DFT results

Ti2PSn [P63/mmc] | MS2 | formation energy -0.81 eV per atom